Calculated properties

compound, symmetry, system, theory, remark, result
SiH3SiH2/Mo(321) with 1.8 acac nm⁻² preadsorbed, -, "1.67 nm² cell, acac: acetylacetonate", optB88-vdW//rev-vdW-DF2, the same calculation in rev-vdW-DF2 missed its lab check on clean surfaces; an adsorbate has partly split; an adsorbed state may be short-lived; the layer has a lower arrangement that the search missed; the clean surface was searched harder than the layer; the clean surface's cell may differ in width, shift in adsorption energy vs. the clean surface (positive if weaker) 0.87 eV
low quartz (silicon(IV) oxide), -, "V_Si–Zr_Si complex, M_tot = 0 μ_B at q = 0, M_tot = 1 μ_B at q = -1", DFT-r2SCAN, "a lower electronic state was found; the carrier changes its orbital on the way; one vibration describes it poorly; from an extrapolated curve; such barriers missed their lab check, and real ones can be far lower", "height of the crossing point above the initial-state minimum in the configuration coordinate diagram, electron capture at q = 0 0.02 eV"
surface reaction CH3N(ads) → CH3(ads) + N(ads) on ScSi(010) with mixed Sc/Si termination (c < a < b), -, -, rev-vdW-DF2, -, "C-N separation at the saddle point for the dissociating bond 2.08 Å; ν_imag of the transition state (magnitude, slab frozen) 545 cm⁻¹; Bader charge on the adsorbate in the transition state (net) -1.81 e; ZPE difference between transition state and initial state -0.11 eV"
a-InGaZnO (In:Ga:Zn = 1:4:1), -, "O atom (of a hydroxyl; neighbours Ga at 2.08 Å (which has 6 O), In at 2.11 Å (5 O), In at 2.46 Å (5 O); H at 0.969 Å; 0.97 Å from the defect) at interstitial H (charge -1; as a hydroxyl; nearest metals In at 2.4 Å, Ga at 2.5 Å, Ga at 2.7 Å, In at 2.8 Å and In at 2.8 Å)", LAK ΔSCF on r2SCAN geometries, "a learned potential made the glass; metals trap two of the electrons, and in HSE06 such forms are almost never as stable as charge +1; includes a lasting rearrangement of the glass; without the cell's charged background, about 0.2 eV higher per unit of positive charge", O 1s XPS binding energy shift vs. the mean over O atoms in the defect-free film 1.01 eV
α-aluminum(III) oxide, -, "V_O–Ga_Al complex, total spin moment of 0 μB in the +2 charge state and 1 μB in the +1 charge state, with a metastable structure in the +2 charge state", DD-r2SCAN, one charge is never the lowest (negative U); such values missed their lab check, "emission linewidth at 0 K for electron capture by the +2 charge state 0.69 eV; spectral width of the emission at T = 0 K (h⁺ capture, initial q = +1) 0.70 eV"
adsorbed-state conversion of Hf(NH)F2 into Hf(HF)NF on (100)-oriented HfN with hafnium/nitrogen surface termination, -, -, harmonic transition-state theory on optB88-vdW//rev-vdW-DF2, "the same calculation in rev-vdW-DF2 missed its lab check on barriers; probably too high; no saddle, and the path may rise further", log10 of the forward rate constant in s⁻¹ at 200 °C -15.2; log10 of the forward rate constant in s⁻¹ at 300 °C -10.2; log10 of the forward rate constant in s⁻¹ at 400 °C -6.7
bromine loss from adsorbed SiBr4 (SiBr4* → SiBr3* + Br*) on the Mo/Si-terminated (110) slab of tetragonal MoSi2, -, -, RPBE//rev-vdW-DF2, not checked against measurements, "reaction energy E_rxn, non-interacting separate adsorbates -0.61 eV"
C-type yttrium sesquioxide, -, "point defect N_O, M_tot = 1 μ_B at q = 0, M_tot = 0 μ_B at q = -1", DFT-HSE06, such values missed their lab check, emission linewidth at 0 K for electron capture by the 0 charge state 0.53 eV
amorphous HfO2 with 6.7 OH groups/nm², -, "S atom (in a molecule with no bond to the surface; bonded to 2 C) of intact adsorbed thiophene, adsorbed at a surface density of 0.84 × 10¹⁴ per cm²", HSE06 ΔSCF on r2SCAN+rVV10 geometries, "not checked against measurements; one small patch, and a learned potential made the glass", core-level S 2p3/2 binding-energy shift (relative to S bonded to 2 C in gaseous thiophene) -0.94 eV
2H-WS2, P63/mmc, "C on S's site next to C on S's site, 2H polytype, at the measured lattice, charge -2, D3h symmetry, atom: the other of the defect's two C, with 1 C and 3 W as neighbours", DFT-r2SCAN, -, largest eigenvalue of the on-site force-constant matrix (all other atoms held fixed) 22.8 eV/Å²; second-largest eigenvalue of the single-atom Hessian (all other atoms frozen) 22.4 eV/Å²; on-site force constant along the softest direction (all other atoms fixed) 14.3 eV/Å²
missing O atom near the interface of amorphous ZrO2 with amorphous Al2O3, -, "layer: amorphous Al2O3, distance from interface 1: 0.0 Å, bonded atoms: 2 Al + 1 Zr", TASK, one site in one model; shallow levels aren't counted; a lower structure may be missing, thermodynamically stable charge state with E_F at the valence band maximum of amorphous ZrO2 2 e; defect charge state with the Fermi level at the conduction band edge of amorphous ZrO2 0.00 e
a-InGaZnO (In:Ga:Zn = 10:1:1), -, "O atom (bonded to 4 In at 2.12 to 2.48 Å), melt-quench model no. 6, without defects", r2SCAN with semicore states, such values missed their lab check; a learned potential made the glass, C_Q(¹⁷O) 2.73 MHz